Simulation summary

* rutile MgF2, +1% biaxial strain in the (110) plane: r2SCAN ε(0) 5.2 [measured: unstrained MgF2 (tetragonal, P42/mnm): static permittivity = 5.165 (at 32.9 GHz)]
* Li2CdSiS2Se2 (space group C2): PBEsol ε(0) 8.3
* monoclinic Cd2Ge3O8 (space group C2/m): PBEsol ε(0) 11.2
* cubic lithium hafnium rhodium germanide LiHfRhGe (space group F-43m): PBEsol ε(0) 26.8